| Crystal | Space group | System | Functional | Density of states within about 0.4 eV of the Fermi energy [states/eV per atom] |
|---|---|---|---|---|
| InCuAg<sub>4</sub> | No. 8 | - | r2SCAN | 0.274 |
| Mo<sub>7</sub>TaN<sub>8</sub> | No. 8 | - | HISS | 0.279 |
| Ta<sub>3</sub>B<sub>4</sub> | No. 71 | - | PBEsol | 0.267 |
| Ti<sub>2</sub>Ge | No. 129 | Zr incorporated on the Ti sublattice (5-fold site), 1 of 16 replaced | HSE06 | 0.649 |
| Al<sub>3</sub>Cu<sub>2</sub>Sr | No. 63 | neutral Cu self-interstitial, 24 atoms/cell | PBEsol | 0.237 |
| TaSi<sub>2</sub> | No. 153 | Li incorporated on the Ta sublattice, 1 of 9 replaced | r2SCAN+rVV10 | 0.257 |
| InCoTi<sub>2</sub> | No. 2 | - | HSE06 | 0.562 |
| MoN | No. 156 | Ge incorporated on the Mo sublattice, 1 of 18 replaced | PBEsol | 0.507 |